wurtzite gallium(III) nitride in P6$_3$mc, $\mathrm{As_{N}}$–$\mathrm{F_{N}}$ center, net magnetization 0 μB (q = +2), 1 μB (q = +1), metastable geometry for q = +2; HISS (remark: one charge is never the lowest (negative U)); ΔQ in the one-dimensional configuration coordinate diagram (+2/+1): 4.43 amu^½ Å; maximum atomic displacement between charge states +2 and +1: 0.64 Å
α-aluminium oxide in R-3c, $\mathrm{Te_{O}}$, M$_{tot}$ = 1 μ_B at q = +1, M$_{tot}$ = 0 μ_B at q = 0; HISS; ΔQ in the one-dimensional configuration coordinate diagram (+1/0): 2.85 amu^½ Å; maximum atomic displacement between charge states +1 and 0: 0.23 Å
m-hafnium dioxide, $\mathrm{Si_{Hf}}$–$\mathrm{V_{O}}$ center, O sublattice position coordinated by 3 Hf atoms, mean separation 2.08 Å, total spin magnetization 1 μB (charge state -1), 0 μB (charge state -2); hybrid DFT (HSE06); ΔQ in the one-dimensional configuration coordinate diagram (-1/-2): 2.49 amu^½ Å; maximum atomic displacement between charge states -1 and -2: 0.14 Å
A-type lanthanum(III) oxide, $\mathrm{F_{O}}$, O sublattice position coordinated by 6 La atoms, mean separation 2.73 Å, total spin magnetization 0 μB (charge state +1), 1 μB (charge state 0); HISS; ΔQ in the one-dimensional configuration coordinate diagram (+1/0): 2.66 amu^½ Å; maximum atomic displacement between charge states +1 and 0: 0.10 Å
diamond cubic Si in Fd-3m, Zn on Si's site next to Zn on Si's site, net spin 2 μB at charge 0 and 1 μB at charge -1; DFT (r2SCAN) (remark: the spin is unsure; a lower electronic state was found); ΔQ in the one-dimensional configuration coordinate diagram (0/-1): 0.61 amu^½ Å; maximum atomic displacement between charge states 0 and -1: 0.04 Å
O vacancy close to the Si(001)/Si$_2$N$_2$O interface, site in the amorphous Si$_2$N$_2$O film, 1.9 Å off interface 1, CN = 2 (Si); hybrid DFT (HSE06) (remark: one site in one model; a metastable level; this method missed its lab check); ΔQ = (Σ m$_i$ ΔR_i²)^½ between charge states +2 and +1: 3.2 amu^½ Å
rutile germanium oxide, $\mathrm{Mo_{Ge}}$, M$_{tot}$ = 1 μ_B at q = +1, M$_{tot}$ = 2 μ_B at q = 0; DFT (r2SCAN); ΔQ in the one-dimensional configuration coordinate diagram (+1/0): 0.82 amu^½ Å; maximum atomic displacement between charge states +1 and 0: 0.05 Å
In on Si's site near the interface of amorphous SiO2 on amorphous InGaZnO4, 2.1 Å into the amorphous SiO2 from interface 2, at a site bonded to 4 O; hybrid DFT (HSE06) (remark: one site in one model; includes a wider rearrangement of the stack; involves a charge at which the stack's own anions bond to each other; not converged with the cell's size; this method missed its lab check; includes rebonding); ΔQ = (Σ m$_i$ ΔR_i²)^½ between charge states +1 and -1: 12.4 amu^½ Å
HfZrO4 in Pc, Si on Hf's site, net spin 0 μB at charge 0 and 1 μB at charge -1, in a metastable form at charge -1; DD-r2SCAN (remark: it has rearranged away from the named sites); ΔQ in the one-dimensional configuration coordinate diagram (0/-1): 2.13 amu^½ Å; maximum atomic displacement between charge states 0 and -1: 0.20 Å
carbon in Fd-3m, $\mathrm{Ti_{C}}$, M$_{tot}$ = 0 μ_B at q = 0, M$_{tot}$ = 1 μ_B at q = -1; DFT (r2SCAN); ΔQ in the one-dimensional configuration coordinate diagram (0/-1): 3.64 amu^½ Å; maximum atomic displacement between charge states 0 and -1: 0.48 Å
beta-trisilicon tetranitride, $\mathrm{C_{N}}$–$\mathrm{V_{N}}$ center, first N site 3-coordinate by Si, mean 1.73 Å, second N site 3-coordinate by Si, mean 1.74 Å, spin-only moments 1 μB (charge +1) and 0 μB (charge 0), charge +1 in a higher-lying local minimum; hybrid DFT (HSE06) (remark: one charge is never the lowest (negative U)); ΔQ in the one-dimensional configuration coordinate diagram (+1/0): 3.85 amu^½ Å; maximum atomic displacement between charge states +1 and 0: 0.61 Å
beta-Ga2O3 in C2/m, Li on Ga's site next to interstitial H, on the Ga site with 4 O neighbours at a mean 1.84 Å, net spin 1 μB at charge +2 and 2 μB at charge +1; HISS (remark: the same atoms are lower as another defect); ΔQ in the one-dimensional configuration coordinate diagram (+2/+1): 4.42 amu^½ Å; maximum atomic displacement between charge states +2 and +1: 0.65 Å